Simulation summary

PBE run on monoclinic CoReSi₂ (P2₁) (remark: doubtful: it includes the strain energy of another functional's geometry) finished: energy of formation = -0.37 eV/atom
PET-OMat-S (machine-learned potential) run on tetragonal FePdV₂ (P4/mmm) finished: lowest optical phonon at the zone centre (negative if imaginary) = 102.7 cm⁻¹
HSEsol run on LiCuO2 (C2/m), (100) surface, 5.0 Å film (remark: doubtful: the step to a band edge, which was taken from another method's bands, may not hold here) finished: electron affinity = 5.26 eV
PBEsol run on cubic elemental potassium (Im3̄m), (110)-oriented surface, t_film = 3.7 Å (remark: doubtful: the k-mesh, or the interpolation on it, may be too coarse) finished: work function = 2.48 eV; vs observed: work function = 2.39 eV (single crystal, (110) face)
vdW-DF-C09 run on AlB3N3P (Cm), (010) surface, 7.0 Å film finished: electron affinity = 4.26 eV
PBEsol run on rock-salt indium mononitride, (110)-oriented surface, t_film = 11.5 Å finished: mean distance to the nearest neighbour = 2.270 Å, distance between the film's outermost nuclei = 9.795 Å, shortest distance between two atoms = 2.196 Å
PET-MAD-S 1.6 (machine-learned potential) run on orthorhombic ordered Ta₀.₅Nb₀.₅P (Imm2), sulfur on the phosphorus site (next to 4 Nb and 2 Ta), site fraction 1/18 finished: substitution energy = 0.03 eV
PBE run on CoAg2Cu (P4mm), (110) surface, 3.8 Å film finished: net moment = 0.43 μB/atom
HSE06@PBE run on trigonal AlGa₅N₆ (P31m), (101̄0)-oriented surface, t_film = 4.8 Å finished: computed smallest direct gap = 2.568 eV
PBEsol run on orthorhombic Co₃Fe₂Ni₃ (Pmmm) finished: lattice constant a = 3.486 Å, lattice constant b = 3.509 Å, lattice constant c = 6.931 Å
PBEsol run on rhombohedral ordered Mg₀.₅Cd₀.₅Sn₀.₅Ge₀.₅O₃ (R3) finished: hole mass (harmonic mean over directions) = 2.344 m_e, energy of mixing from MgCdSn2O6 and MgCdGe2O6 in the R3 structure = 12.01 meV/atom
r2SCAN run on monoclinic MgScSi₈Zr₆ (C2) finished: computed band gap = 0.00 eV
PBE run on rhombohedral ordered Na₀.₅Li₀.₅Ta₀.₅Nb₀.₅O₃ (R3) finished: shear modulus (Hill average) = 33.36 GPa, Young's modulus (Hill average) = 83.95 GPa, elastic constant C11 = 207.2 GPa, elastic constant C12 = 99.08 GPa, elastic constant C13 = 13.81 GPa, elastic constant C33 = 41.56 GPa
revTPSS run on Ge₃SSb₆Se₂Te₉, atomically thin sheet (remark: doubtful: it includes the strain energy of another functional's geometry) finished: energy of formation = -0.14 eV/atom
PBE run on rhombohedral AgCo (R3̄m), (112̄0)-oriented surface, t_film = 6.8 Å finished: mean distance to the nearest neighbour = 2.505 Å, distance between the film's outermost nuclei = 5.735 Å, shortest distance between two atoms = 2.266 Å
PBEsol run on rhombohedral ordered ZnSe₀.₅Te₀.₅ (R3m), indium on the zinc site (next to 1 Se and 3 Te), site fraction 1/14 finished: substitution energy = 1.41 eV
r2SCAN run on Ga3Al2P5 (Cm) finished: computed widest gap near the Fermi level = 1.831 eV, computed gap between filled and empty levels = 1.831 eV
HSE06@PBE run on HPbOBr (Pnma), (100) surface, 10.9 Å film finished: electron affinity = 3.49 eV
PET-OMAD-S (machine-learned potential) run on nickeline (nickel monoarsenide) (P6₃/mmc), (112̄0)-oriented surface, t_film = 7.2 Å finished: surface energy = 1.10 J/m2
r2SCAN run on diamond cubic elemental silicon, (111)-oriented surface, H-passivated thin film, t = 6.3 Å finished: ionization energy = 5.08 eV
PBEsol run on trigonal lithium metaniobate finished: static permittivity = 38.4; vs observed: static permittivity = 28 (single crystal, 298 K, component along modulating field)
PBEsol run on hexagonal GaTi₂ (P6₃/mmc), (101̄0)-oriented surface, t_film = 15.5 Å finished: mean distance to the nearest neighbour = 2.593 Å, distance between the film's outermost nuclei = 14.24 Å, shortest distance between two atoms = 2.549 Å
PBEsol run on orthorhombic CK (Immm), (100)-oriented surface, t_film = 7.0 Å finished: surface energy = 0.31 J/m2
PBE run on ScCrC2 (P63/mmc) finished: computed band gap = 0.00 eV